{"formula": "H interstitial near the nitrided SiO2/4H-SiC interface on the polar faces", "case": "4.9 Å into the 4H-SiC from interface 1, the Si face, (0001), of 4H-SiC against nitrided SiO2, bonded to 1 C + 1 Si at charge +1, bonded to 2 Si at charge -1", "xc": "TASK", "remark": "one site in one model; its depth differs with its charge; the same calculation in HSE06 missed its lab check", "effective correlation energy U (charge 0) [eV]": -1.88}
{"formula": "molecule of O2 occupying an interstice of a low-density amorphous InGaZnO4 network (mass density 5.24 g/cm³)", "case": "site beside a cavity, triplet O2 when q = 0, no metal–O bond at either end", "xc": "HSE06", "remark": "a learned potential made the glass; not checked against measurements, and a related check on crystals missed; one site in one model", "effective correlation energy U [eV]": -0.17}
{"formula": "interstitial hydrogen near the interface between SiO2 and Si(111)", "case": "depth of 5.3 Å in amorphous SiO2 from interface 2, 1 O neighbor(s) in charge state +1, 1 Si neighbor(s) in charge state -1", "xc": "HSE06", "remark": "one site in one model; this method missed its lab check", "effective correlation energy U (charge 0) [eV]": -0.78}